First-principles data

Zr6CN5 (R32, No. 155) by r²SCAN -> formation energy -1.35 eV per atom